First-principles data

bismuth tetratitanate (C2/c, no. 15)
functional: DFT-HSE06
computed minimum direct energy gap: 3.95 eV

KTa3O8 (Cmcm, no. 63)
functional: DFT-HSE06
computed minimum direct energy gap: 4.77 eV

Sr2LaAlO5 (Pbcm, no. 57)
functional: DFT-HSE06
computed minimum direct energy gap: 5.57 eV
volumetric mass density: 5.40 g/cm^3
signed distance to the hull of all other phases (positive above): 21 meV atom⁻¹

Cs4NiPtAs4 (C2/m, no. 12)
functional: DFT-HSE06
computed minimum direct energy gap: 1.79 eV
computed E_gap with SO coupling: 1.53 eV
volumetric mass density: 5.34 g/cm^3
signed distance to the hull of all other phases (positive above): -3 meV atom⁻¹

Cs11Sb3O12(O2) (P1, no. 1), spin-unpolarized
functional: DFT-r2SCAN
computed minimum direct energy gap: 1.53 eV

CuAu-type In0.5Ga0.5As
functional: DFT-HSE06
computed minimum direct energy gap: 0.71 eV
experiment: In0.5Ga0.5As (alloy, F-43m): band gap = 0.72 eV (polycrystal, 300 K, direct, n = 5e16 to 2.5e18 cm-3, photoconductivity)

needle-like strontium hafnium selenide (Pnma, no. 62)
functional: DFT-HSE06
computed minimum direct energy gap: 1.77 eV
computed E_gap with SO coupling: 1.56 eV

lutetium scandate (P6_3cm, no. 185)
functional: DFT-HSE06
computed minimum direct energy gap: 4.72 eV